Simulation summary

formula & system & theory & Ce charge in Knizia's intrinsic atomic orbital scheme [e] & mean intrinsic atomic orbital charge per acetylacetonate ligand [e] & IAO group charge averaged over the water ligands [e] & most positive IAO partial charge among the hydrogen atoms [e] & spin population ρ$_s$(Ce) \\
\hline
Ce(C$_5$H$_7$O$_2$)$_2$(H$_2$O)$_4$⁺ (aq) & square antiprismatic, doublet, ligand bound by 4 carbonyl O; ligand, in any protonation state: acetylacetonate & ωB97M-V/SMD//B3LYP-D4 with no outer waters & 1.38 & -0.48 & 0.14 & 0.426 & 1.01 \\